Computed values

PBEsol predicts that the (010) surface of orthorhombic LaSiN2H (space group Pca21, no. 29) has a γ_surf of 1.3 J/m^2.
r2SCAN gives hexagonal Al3CP3ON6 (space group P-6, no. 174) a total magnetic moment per atom of 0.0 μB per atom.